Simulation summary

LDA on r2SCAN+rVV10 geometries predicts that a wurtzite Al0.67Sc0.33N(0001) capacitor with short-circuited Ta(110) electrodes (8 cation planes thick, ordered alloy with zigzag chains of the rarer cation, bcc Ta strained to fit the film, single domain) (remark: the same calculation in HSE06 missed its lab check; the electrode is strained by up to 5.2%; an interface reacted) has an electron Schottky barrier height with polarization pointing away from the interface of 0.63 eV, an electron barrier height for polarization directed toward the interface of 0.69 eV, a hole injection barrier at the electrode from which the polarization points away of 2.14 eV and a hole Schottky barrier height with polarization pointing toward the interface of 2.09 eV.
HISS gives W on Zr's site in monoclinic ZrO2 [P21/c] (net spin 0 μB at charge +2 and 1 μB at charge +1) (remark: the host also self-traps holes; such values missed their lab check) a photoluminescence linewidth at 0 K for recombination of a valence-band hole with the defect in charge state +1 of 0.57 eV.